Simulation summary

formula, space group, case, theory, remark, result
W3MoS8, P-6m2, -, GFN1-xTB (tight binding), doubtful: it relaxed to a cell whose proportions differ from the given one's by over 8%, volume 17.1 Å³ per atom
LaCo4Ni6Ge2, P4/nmm, -, PBE, -, largest spin moment on one atom 1.560 μB
InGaBSb3, Cm, -, MACE-MPA-0 (machine-learned potential), without LO-TO splitting, highest zone-center phonon frequency 429 cm⁻¹
Fe2RhO4, Fd-3m, -, PBE+U, -, volume 11.7 Å³ per atom
HfTiSi4, F222, -, optB86b-vdW, -, density of states within about 0.2 eV of the Fermi level 0.345 states/eV per atom
Li2Sn, Fm-3m, -, PET-OMAD-S (machine-learned potential), -, lowest optical phonon at the zone centre (negative if imaginary) 253.0 cm⁻¹
tungsten sulfoselenide, -, 2D form, PBE, doubtful, electron affinity 3.56 eV
SrMgH4, P4/mmm, -, PBE+rVV10L, -, density of states within about 0.2 eV of the Fermi level 0.055 states/eV per atom
TaNbC2, P-6m2, -, PBEsol, without LO-TO splitting, highest zone-center phonon frequency 695 cm⁻¹
MgZn2O3, P-3m1, -, PBEsol, -, lowest optical phonon at the zone centre (negative if imaginary) 119.7 cm⁻¹; mean electronic relative permittivity 4.470
LaLuGa2O6, I-42m, -, r2SCAN, -, calculated band gap 4.38 eV
Sn3GeSi2N8, Pm, -2.4% biaxial strain in the (001) plane, MACE-MPA-0 (machine-learned potential), -, volume 13.4 Å³ per atom
VN, Fm-3m, on the lattice of NbN, PBE, doubtful, spin polarisation near the Fermi level 56.76 %
MnFeCo3Pt3, P4mm, -, PET-OMat-S (machine-learned potential), -, formation energy -0.15 eV per atom
Mo3WSe8, Imm2, -, LDA, -, calculated smallest direct gap 1.322 eV
MnP-type chromium phosphide, Pnma, -4.5% biaxial strain in the (100) plane, LDA, -, density of states within about 0.2 eV of the Fermi level 0.799 states/eV per atom